| Compound | Space group | measured | Theory | Remark | Result |
|---|---|---|---|---|---|
| EuMg2Bi2 | P-3m1 | - | r²SCAN+D4 | doubtful: it includes the strain energy of another functional's geometry | ΔE$_f$ -0.71 eV atom⁻¹ |
| CdBr$_2$ (cadmium(II) bromide) | P-4m2, tetragonal | CdBr2 (R-3m): band gap = 4.5 eV | PBE+D3(BJ) | - | computed band gap 2.40 eV |